Task: estimate the r2SCAN meta-GGA result for Mg(BF4)F (space group C2/c).
Answer: volume per atom 12 Å³ per atom

Q: What does r2SCAN meta-GGA give for Ca2Cu3 (space group Cmcm)?
A: The volume per atom is 21 Å³ per atom.

Q: What does HSEsol give for TaIBr4 (space group Pmmn)?
A: The calculated band gap is 3.0 eV.

Q: What does an optimally tuned hybrid (PBE-based, with a spin-orbit correction) give for orthorhombic tin selenide (space group Pnma)?
A: The min. direct gap minus E_g (optimally tuned hybrid DFT) is 0.32 eV.

Task: estimate the phonons at Γ and the response to a field (r²SCAN) result for ZnBeSe2 (space group I-42d).
Answer: static relative permittivity supplied to AMSET 8.6 and effective phonon energy for polar optical scattering 39 meV

Task: estimate the r²SCAN, with a whole hole result for spinel magnesium manganite (space group I41/amd) (element: O, hole: whole).
Answer: first inflection point of the O K-edge with a full core hole 530.1 eV, photon energy of the first O K-edge NEXAFS peak (FCH) 530.6 eV, σ_abs at the first O K-edge XAS peak (FCH) 0.729 Mb and energy of the strongest O K-edge peak (full core hole) 540.6 eV

Q: What does r2SCAN meta-GGA give for W5N6 (space group P63/mcm) (remark: without scattering by electrons; metallic, and in good metals electrons carry most of the heat; the lattice part leaves out scattering by electrons, so may be too high)?
A: The a-axis lattice thermal conductivity at room temperature (r2SCAN, phonon BTE) is 59.04 W/m-K, the phonon thermal conductivity along b at room temperature from r²SCAN Boltzmann transport calculations is 59.04 W/m-K, the r2SCAN BTE lattice thermal conductivity along c at room temperature is 43.83 W/m-K, the isotope-pure κ_ph at room temperature, averaged over directions (BTE, r2SCAN) is 67.82 W/m-K and the largest eigenvalue of κ_lat (r2SCAN, phonon BTE, T = 300 K) is 59.04 W/m-K.

Q: What does r²SCAN+rVV10 give for Cs4Sn2Te7 (space group C2/c)?
A: The largest eigenvalue of κ_lat (r2SCAN, phonon BTE, T = 300 K) is 0.39 W/m-K.

Q: What does r2SCAN meta-GGA give for Al2Ti5N3(01-12) (space group R-3m)?
A: The WF is 3.8 eV.

Q: What does HSE06 hybrid DFT give for BaTa2O3(PO4)2 (space group R-3c) (temperature: 300)?
A: The HSE06 κ_ph(300 K) along the crystallographic c axis from the Peierls–Boltzmann equation is 0.91 W/m-K.

Task: estimate the r2SCAN meta-GGA result for ZnBe2Te3 (space group Imm2) (temperature: 300).
Answer: r2SCAN BTE lattice thermal conductivity along c at room temperature 19.53 W/m-K

Q: What does r2SCAN meta-GGA give for BaVO3 (space group Pm-3m)?
A: The shear modulus is 109 GPa and the E-modulus is 274 GPa.

Task: estimate the r2SCAN meta-GGA result for LiCu2Ga4 (space group P4/mmm).
Answer: volume per atom 15 Å³ per atom

Task: estimate the r2SCAN meta-GGA result for Y3Al (space group P63/mmc).
Answer: ρ_calc 4.42 g/cc, formation energy with respect to competing phases 43 meV atom⁻¹, cohesive energy (E_coh) 4.20 eV per atom and electronic density of states at the Fermi level N(E_F) 0.92 per eV per atom

As measured, Bi (R-3m) has a shear modulus of 12 GPa and a Young's modulus of 31.7 GPa (298 K).
Q: What does r²SCAN+rVV10 give for rhombohedral Bi (space group R-3m)?
A: The shear modulus is 17 GPa and the E-modulus is 44 GPa.

Q: What does r2SCAN meta-GGA give for AlTa2O6(100) (space group P42/mnm)?
A: The surface energy is 1.2 J/m^2.